First-principles data

Calculations on NaBiTi₂O₆ (NBT) (space group No. 99) with r²SCAN yield a min. optical phonon freq. at Γ (imag. as negative) of 85.29 cm⁻¹. Calculations on AlIn₂P₂As (space group No. 156) with PBE yield an electron effective mass m* of 0.06 mₑ. Calculations on BiSnCa₄ (space group No. 99) (on the lattice of Ca4AlBi) with WC yield a calculated band-gap energy of 0.00 eV. With rev-vdW-DF2, we obtain for In₄Ta₃Zr₃ (space group No. 38) (remark: doubtful: it includes the strain energy of another functional's geometry) a formation enthalpy of 0.14 eV per atom.